Compound  Space group  System  Functional  Result
GaSeS  Pmna  -  revTPSS  calculated band gap 1.5 eV
LaKSSe  R3m  -  r2SCAN meta-GGA  calculated band gap 2.8 eV
AuK2BrCl3  Amm2  -  DFT (PBEsol)  bulk modulus 13 GPa
AlGa2Y2N5  R3m  -  r²SCAN+rVV10  hole mass (harmonic mean over directions) 1.959 m_e
SrGeSb2O8  C2/m  -  HSE06 hybrid DFT  formation energy -1.6 eV per atom
Pt2ZrS2Te4  P3m1  (0001) plane strained biaxially by +0.75%  rVV10  density of states within about 0.2 eV of the Fermi level 0.485 states/eV per atom; energy relative to the unstrained cell 1.033 meV/atom; mean in-plane stress, positive in tension 0.831 GPa
NiCoGe4  R-3m  P = 2.5 GPa  MACE-MPA-0 (machine-learned potential)  lowest optical phonon at the zone centre (negative if imaginary) 71.16 cm⁻¹
ZnAg2SiS2Te2  C2  -  B3LYP  lowest optical phonon at the zone centre (negative if imaginary) 39.63 cm⁻¹
ordered Hg0.2Cd0.8S0.2Te0.8  R3m  (0001)-plane biaxial strain: +1.6%, cell clamped out of plane  r2SCAN meta-GGA  energy relative to the unstrained cell 5.065 meV/atom; mean in-plane stress, positive in tension 1.467 GPa
ordered Ba1.5Sr0.5GeS4  Pm  -  r2SCAN meta-GGA  hole mass (harmonic mean over directions) 0.704 m_e
delafossite CoPdO2  R-3m  (0001) plane strained biaxially by +1.2%  DFT-LDA  density of states within about 0.2 eV of the Fermi level 0.157 states/eV per atom; mean Fermi velocity 5.441 10⁵ m/s; energy relative to the unstrained cell 3.330 meV/atom; mean in-plane stress, positive in tension 4.739 GPa
Al3RhTa2  P63/mmc  -  r²SCAN+rVV10  formation energy -0.6 eV per atom